Calculated properties

r2SCAN with a full core hole predicts that the mean spectrum of 8 random O atoms in amorphous InGaZnO4 of low density (5.24 g/cm³) (defect-free, quenched sample 5, 1 eV broadening, energy scale calibrated to ZnO's measured peak) (remark: such values missed their lab check; a learned potential made the glass) has an oxygen K-edge XAS onset (0.25 Mb cross-section threshold) of 531.92 eV, an intensity-weighted mean energy of the O K-edge absorption (528–548 eV) of 538.57 eV and an O K-edge XAS peak position (only peak) of 534.1 eV.